DFT results

## Sn4Ag4Sc3 (space group Immm, orthorhombic)
DFT (r2SCAN) results
interband ε2 at 3 eV: 15
interband ε2 at 5 eV: 7.1

## Ir6Hf5Mg (space group Immm, orthorhombic)
DFT (r2SCAN) results
interband ε2 at 3 eV: 16
interband ε2 at 5 eV: 13

## RuHfB4 (space group Cmmm, orthorhombic)
DFT (r2SCAN) results
interband ε2 at 3 eV: 16
interband ε2 at 5 eV: 10

## RuLa (space group Pnma, orthorhombic)
DFT (r2SCAN) results
interband ε2 at 3 eV: 19
interband ε2 at 5 eV: 7.3